Task: estimate the transition-state theory on HSE06-D3(BJ)//r2SCAN+rVV10 result for the reaction O-SiMe2Cl* + H2O → O-SiMe2(OH)* + HCl (co-reactant's ligand exchange; following O-H* + SiMe2Cl2 → O-SiMe2Cl* + HCl; the grafted Si is bonded to one O of the surface) on OH-covered a-SiO2 with 4.1 OH sites per nm² (1.45 nm² cell) (remark: r2SCAN+rVV10 missed its lab check on barriers; one patch of a glass that a learned potential made).
Answer: log10(k_f/s⁻¹) at 300 °C starting from the adsorbed pre-reaction complex 0.6 and log10(k_f/s⁻¹) at 400 °C starting from the adsorbed pre-reaction complex 1.9

Q: What does transition-state theory on RPBE//r2SCAN+rVV10 give for the reaction N-H* + N-Al(NH2)2* → (N)2Al(NH2)* + NH3 (condensation; following N-H* + AlMe3 → N-AlMe2* + CH4 and then N-AlMe2* + NH3 → N-AlMe(NH2)* + CH4 and then N-AlMe(NH2)* + NH3 → N-Al(NH2)2* + CH4; the grafted Al is bonded to one N and two NH2 of the surface) on NH2/NH-terminated β-Si3N4(0001) (6.0 and 6.0 nm⁻², respectively) (1.50 nm² cell) (remark: not checked against measurements)?
A: The log₁₀ k at 100 °C (barrier crossing, k in s⁻¹) is 5.3, the log₁₀ k at 200 °C (barrier crossing, k in s⁻¹) is 6.9, the log₁₀ k at 300 °C (barrier crossing, k in s⁻¹) is 8.0 and the log₁₀ k at 400 °C (barrier crossing, k in s⁻¹) is 8.7.

Task: estimate the transition-state theory on RPBE//r2SCAN+rVV10 result for the reaction SiH2Cl* → SiH2* + Cl* (decomposition of an adsorbed fragment; the group's Cl moves to a surface Si atom that is three or more bonds from its site, and its Si atom bonds to a surface Si atom that is two bonds from its site) at the two atoms of one dimer (Si-SiH2Cl and Si-Cl) on otherwise clean Si(001) 2×1 surface with one Ge atom in the nearest equivalent outermost-layer site not bonded to the site (2.36 nm² cell) (remark: r2SCAN+rVV10 missed its lab check on barriers; a state with two lone dangling bonds may have a lower, spin-polarized form; the reference surface relaxed to a lower form).
Answer: log10 k (k in s⁻¹) at 400 °C 6.9, log10 k (k in s⁻¹) at 600 °C 8.0, log10 k (k in s⁻¹) at 800 °C 8.8 and log10 k (k in s⁻¹) at 1000 °C 9.3